ZnAl3 (R-3m) was studied in r2SCAN meta-GGA, where its zz component of the Zn electric-field-gradient tensor in its principal axis system equals -2.02 ×10²¹ V/m², its EFG asymmetry parameter η at the Zn site equals 0.00, its magnitude of e²qQ/h at the Zn site equals 5.95 MHz and its highest Zn NQR frequency equals 1.79 MHz.
Within r2SCAN+rVV10, C10H10N4O8U (P-1) is found to have a zz component of the U electric-field-gradient tensor in its principal axis system of 111 ×10²¹ V/m² and an EFG asymmetry parameter η at the U site of 0.31.